{"formula": "rock-salt CsCl", "sg": "Fm-3m", "case": "(110) surface, 7.3 Å film", "xc": "PBEsol+D3(BJ)", "remark": "doubtful: it includes the strain energy of another functional's geometry", "specific surface energy [J m-2]": 0.36}
{"formula": "fluorite-type PtSn2", "sg": "Fm-3m", "case": "(111) surface, 7.6 Å film", "xc": "DFT (PBEsol)", "remark": "doubtful: it includes the strain energy of another functional's geometry", "specific surface energy [J m-2]": 0.63}
{"formula": "HfPdSi (001)", "sg": "Pnma, no. 62", "case": "t_film = 3.8 Å", "xc": "DFT (PBE)", "specific surface energy [J m-2]": 2.15}
{"formula": "Cu2InAlO4", "sg": "P-3m1", "case": "(10-10) surface, 8.0 Å film", "xc": "MACE-MPA-0 (machine-learned potential)", "specific surface energy [J m-2]": 0.52}
{"formula": "FeSi-type ruthenium monosilicide (001)", "case": "t_film = 16.6 Å", "xc": "r2SCAN meta-GGA", "specific surface energy [J m-2]": 2.28}
{"formula": "Si3C2Ge", "sg": "C2221", "case": "(110) surface, 9.1 Å film", "xc": "DFT-LDA", "remark": "doubtful: it includes the strain energy of another functional's geometry", "specific surface energy [J m-2]": 1.57}
{"formula": "tin(IV) selenide (112̄0)", "sg": "P6₂22, no. 180", "case": "t_film = 10.0 Å", "xc": "DFT (PBE)", "specific surface energy [J m-2]": 0.25}
{"formula": "potassium yttrium tetrafluoride (112̄0)", "sg": "R3̄m, no. 166", "case": "t_film = 4.0 Å", "xc": "DFT-LDA", "specific surface energy [J m-2]": 0.51}